First-principles data

Zn8LaCa3 (space group #143), V_Zn[0] (site 3 of 4), supercell size: 36 atoms by r2SCAN+SOC => density of states within about 0.4 eV of the Fermi energy 0.466 states/eV per atom
RuSeTe (010) surface (space group #14), thickness t = 12.3 Å by LAK (remark: doubtful: it includes the strain energy of another functional's geometry) => surface energy per unit area 0.84 J/m^2
TlSe-type GaInTe2, Si_Ga, 1 out of 8 by r²SCAN => energy of substitution 1.29 eV
Mo4TaCN4 (space group #156), Ta_Mo[0] (site 1 of 4), 40 atoms per supercell, pure elements as reference by r2SCAN+D3(BJ) => formation energy E_f -2.11 eV
WTiN2 (space group #156) by HSE03 => density of states within about 0.4 eV of the Fermi energy 0.490 states/eV per atom
AlRbS2 (space group #15) by HSE12s => theoretical energy band gap 4.39 eV
ZnRuHf2 (space group #123) by HSEsol => density of states within about 0.2 eV of the Fermi energy 0.178 states/eV per atom
Cu2Pt3Ba (space group #191), Cu_Pt[0], supercell size: 36 atoms by r2SCAN+SOC => density of states within about 0.4 eV of the Fermi energy 0.449 states/eV per atom
Ta4Mn (space group I4/m), (110) surface, 5.1 Å film by r²SCAN => mean nearest-neighbor separation 2.604 Å, distance between the top and bottom atomic planes of the slab 3.516 Å, shortest interatomic distance 2.499 Å
B5N2P2As (space group #119) by GFN1-xTB (tight binding) => elastic modulus C13 124.1 GPa, elastic modulus C33 395.8 GPa, elastic modulus C44 183.0 GPa, νH 0.192, hardness (Vickers, empirical estimate) 24.67 GPa
Nb2Ta6CN3 (space group #10), Mo_Nb, 1 out of 4 by PET-OMAD-S (machine-learned potential) => energy of substitution 0.80 eV
CdSbI (space group P21/m), sheet, 1 layer by r2SCAN+D3(BJ) => energy of cleavage 0.19 J/m^2
Al3BN2P2 (11-20) surface (space group #156), thickness t = 4.9 Å by vdW-DF-cx => theoretical energy band gap 1.34 eV
Sn2As2Te5 (space group P-3m1), S substituting for Te (next to 3 As), 1 in 20 by HISS => theoretical largest spacing between adjacent energy levels near the Fermi level 0.488 eV, theoretical energy gap between occupied and unoccupied states 0.488 eV
Co3Ti2Si (space group #194), Mn_Ti, 1 out of 12 by r²SCAN => energy of substitution 0.68 eV
ZnZr4O2 (space group #11), V_Zr[0] (3-fold site), 28 atoms per supercell, pure elements as reference by PET-OMat-S (machine-learned potential) => formation energy E_f 1.12 eV